compound  system  functional  remark  lower bound on log10 of the ratio of uptake rates, Mo(110) to Si3N4, at 400 °C  lower bound on log10 of the ratio of uptake rates, Mo(110) to Si3N4, at 550 °C  orders of magnitude by which uptake on Mo(110) is faster than on Si3N4 at 400 °C, upper limit  orders of magnitude by which uptake on Mo(110) is faster than on Si3N4 at 550 °C, upper limit
bare Mo(110) versus amorphous Si3N4 with 4.3 NH2 and 4.3 NH per nm²  initial uptake of MoCl5 after the inhibitor pinacolborane (100 Pa; a full layer wherever it stays), precursor at 10 Pa  transition-state theory on optB88-vdW//r2SCAN+rVV10 (no better than guessing on published processes)  r2SCAN+rVV10 missed its lab check on sticking probabilities; first steps on ideal surfaces, not a film's selectivity; one patch of a glass that a learned potential made; the limits are for a further step that takes 1 s or no time; the slab has a lower form; this approach missed its lab check on selectivity; uptake on Mo(110) is rough; uptake on Si3N4 is rough  0.2  -2.2  4.3  0.8